Calculated properties

Calculations on an H atom (neighbours Zn at 1.88 Å (which has 4 O), Zn at 1.90 Å (3 O), Zn at 1.97 Å (4 O); nearest O at 2.92 and 2.95 Å) at an O vacancy holding one H (charge +1; as H on metal; the missing O was bonded to 4 Zn; nearest metals Zn at 1.9 Å, Zn at 2.0 Å, Zn at 2.0 Å, Zn at 3.0 Å and Zn at 3.5 Å) in amorphous In-Zn oxide (In:Zn = 1:3) with HSE06 on r2SCAN geometries (remark: such values missed their lab check, which had only other elements; a learned potential made the glass) yield a ²H C_Q of -0.030 MHz and an asymmetry parameter η of the electric field gradient tensor of 0.67. Calculations on an H atom (of a hydroxyl; nearest O at 1.004 and 1.64 Å; its O has Ga at 1.96 Å (which has 5 O), In at 2.26 Å (6 O), In at 2.26 Å (6 O)) at interstitial H (charge +1; as a hydroxyl; nearest metals Ga at 2.5 Å, Ga at 2.5 Å, Zn at 2.6 Å, In at 2.7 Å and In at 2.7 Å) in amorphous In-Ga-Zn oxide (In:Ga:Zn = 2:1:2) with LAK on r2SCAN geometries (remark: such values missed their lab check, which had only other elements; a learned potential made the glass; includes a lasting rearrangement of the glass) yield a ²H C_Q of 0.181 MHz and an asymmetry parameter η of the electric field gradient tensor of 0.04. Calculations on an H atom (neighbours In at 1.78 Å (which has 5 O); nearest O at 2.63 and 2.71 Å) at an O vacancy holding one H (charge -1; as H on metal; the missing O was bonded to 4 In; nearest metals In at 1.7 Å, In at 1.9 Å, In at 2.6 Å, In at 2.6 Å and In at 4.0 Å) in amorphous In-Ga-Zn oxide (In:Ga:Zn = 10:1:1) with LAK on r2SCAN geometries (remark: such values missed their lab check, which had only other elements; a learned potential made the glass; it may ionize in a larger cell; metals trap two of the electrons, and in HSE06 such forms are almost never as stable as charge +1) yield a ²H C_Q of 0.052 MHz and an asymmetry parameter η of the electric field gradient tensor of 0.09. With HSE06 on r2SCAN geometries, we obtain for an H atom (neighbours Zn at 1.62 Å (which has 3 O), Zn at 1.69 Å (3 O); nearest O at 2.41 and 2.56 Å) at an O vacancy with one H 2.9 Å away (charge -1; as H on metal; the missing O was bonded to 1 Ga and 2 Zn; the metals nearest to the vacant site are Ga at 1.5 Å, Zn at 1.7 Å, Zn at 1.8 Å, Zn at 2.7 Å and Ga at 3.3 Å) in a-In–Ga–Zn–O with cation ratio In:Ga:Zn = 1:3:6 (remark: such values missed their lab check, which had only other elements; a learned potential made the glass; metals trap two of the electrons, and in HSE06 such forms are almost never as stable as charge +1) a ²H C_Q of 0.078 MHz and an asymmetry parameter η of the electric field gradient tensor of 0.29.